Simulation summary

Within DFT-r2SCAN, tetragonal lanthanum copper nitride La3CuN3 (P4/mmm) is found to have a calculated energy band gap of 0.00 eV.